Hf2ZrC2N [P-3m1], lattice fixed to that of Hf2TaC2N by DFT-PBE => near-Fermi-level density of states (DOS, window half-width ≈ 0.2 eV) 0.163 states/eV per atom
ε-ZrH2, external pressure of 4 GPa by DFT-r2SCAN => near-Fermi-level density of states (DOS, window half-width ≈ 0.2 eV) 0.183 states/eV per atom, average Fermi velocity 4.783 10⁵ m/s, direction-averaged ωp 3.854 eV, ab-plane unscreened plasma frequency 3.813 eV, bare c-axis plasma frequency ωp,c 3.936 eV, directionally averaged resistivity–mean free path product 19.23 10⁻¹⁶ Ω m²
MAX-phase Ti2CGe, +0.75% axial strain in the [0001] direction by RPBE (remark: doubtful) => near-Fermi-level density of states (DOS, window half-width ≈ 0.2 eV) 0.428 states/eV per atom
NiCuAl2 [P4/mmm] by PBE+SOC => near-Fermi-level density of states (DOS, window half-width ≈ 0.2 eV) 0.232 states/eV per atom, average Fermi velocity 8.813 10⁵ m/s
Pd2Cd3 [P-3m1] by DFT (LDA) => near-Fermi-level density of states (DOS, window half-width ≈ 0.2 eV) 0.368 states/eV per atom, G_VRH 26.92 GPa, Young's modulus (Voigt–Reuss–Hill average) 75.21 GPa, second-order elastic constant C11 160.6 GPa, second-order elastic constant C12 111.8 GPa, second-order elastic constant C13 81.91 GPa
purple plague (AuAl2) [Fm-3m], external pressure of 10 GPa by LDA (VWN) => near-Fermi-level density of states (DOS, window half-width ≈ 0.2 eV) 0.294 states/eV per atom, average Fermi velocity 10.93 10⁵ m/s
SrAl2Ga2 [P-3m1] by DFT-r2SCAN => near-Fermi-level density of states (DOS, window half-width ≈ 0.2 eV) 0.456 states/eV per atom, direction-averaged ωp 4.757 eV, ab-plane unscreened plasma frequency 5.133 eV, bare c-axis plasma frequency ωp,c 3.898 eV, directionally averaged resistivity–mean free path product 15.28 10⁻¹⁶ Ω m², ρ0λ within the basal plane 13.26 10⁻¹⁶ Ω m²
PdS [P63/mmc], on the lattice of NiS by DFT (LDA) => near-Fermi-level density of states (DOS, window half-width ≈ 0.2 eV) 0.344 states/eV per atom, average Fermi velocity 4.798 10⁵ m/s
L21-TiNi2Al by optB88-vdW => near-Fermi-level density of states (DOS, window half-width ≈ 0.2 eV) 0.880 states/eV per atom, average Fermi velocity 3.047 10⁵ m/s
ScRu [Pm-3m], lattice fixed to that of TiRu by DFT-PBEsol => near-Fermi-level density of states (DOS, window half-width ≈ 0.2 eV) 0.713 states/eV per atom, average Fermi velocity 6.208 10⁵ m/s, G_VRH 85.09 GPa, Young's modulus (Voigt–Reuss–Hill average) 228.9 GPa, second-order elastic constant C11 386.5 GPa, second-order elastic constant C12 176.4 GPa [measured: unstrained ScRu (B2, Pm-3m): Young's modulus 155 GPa]
ScAu2 [I4/mmm] by DFT-r2SCAN => near-Fermi-level density of states (DOS, window half-width ≈ 0.2 eV) 0.325 states/eV per atom, average Fermi velocity 6.196 10⁵ m/s
TiAgAl [I4mm], on the lattice of TiCuAl by DFT-PBEsol => near-Fermi-level density of states (DOS, window half-width ≈ 0.2 eV) 0.524 states/eV per atom, average Fermi velocity 3.854 10⁵ m/s, direction-averaged ωp 4.168 eV, ab-plane unscreened plasma frequency 4.184 eV, bare c-axis plasma frequency ωp,c 4.133 eV, directionally averaged resistivity–mean free path product 12.69 10⁻¹⁶ Ω m²
Li2AuSn [F-43m], lattice fixed to that of Li2CuSn by DFT (LDA) => near-Fermi-level density of states (DOS, window half-width ≈ 0.2 eV) 0.218 states/eV per atom, average Fermi velocity 11.51 10⁵ m/s
TiRu3 [I4/mmm] by revPBE => near-Fermi-level density of states (DOS, window half-width ≈ 0.2 eV) 1.193 states/eV per atom, average Fermi velocity 3.479 10⁵ m/s
WMoCSi [Pmm2] by DFT-PBE => near-Fermi-level density of states (DOS, window half-width ≈ 0.2 eV) 0.474 states/eV per atom, average Fermi velocity 3.804 10⁵ m/s
epsilon-TiH2 [I4/mmm], at 7.5 GPa by DFT-PBE => near-Fermi-level density of states (DOS, window half-width ≈ 0.2 eV) 0.340 states/eV per atom, average Fermi velocity 2.726 10⁵ m/s, direction-averaged ωp 3.266 eV, ab-plane unscreened plasma frequency 3.188 eV, bare c-axis plasma frequency ωp,c 3.418 eV, directionally averaged resistivity–mean free path product 15.29 10⁻¹⁶ Ω m²